Computed values

At the r2SCAN+rVV10 level, a 5-atom Nb cluster on the bare GaN(10-10) surface (lowest heaped or upright form) (remark: the program warned about an electronic state) shows a d_min(Nb-Nb) in the cluster of 2.33 Å, a shortest distance to a surface N atom of 1.91 Å, a Bader net charge on the supported cluster (positive = electron-deficient) of 2.92 e, a cluster-projected net spin moment, Hirshfeld scheme of 0.9 μ_B and an adhesion energy relative to the free cluster frozen in its supported geometry (positive = bound) of 13.59 eV.
At the RPBE level, a 4-atom Nb cluster on Co(0001) (lowest flat-lying form) shows a d_min(Nb-Nb) in the cluster of 2.63 Å, a shortest distance to a surface Co atom of 2.31 Å, a Bader net charge on the supported cluster (positive = electron-deficient) of 1.66 e, a cluster-projected net spin moment, Hirshfeld scheme of 0.2 μ_B and an adhesion energy relative to the free cluster frozen in its supported geometry (positive = bound) of 12.06 eV.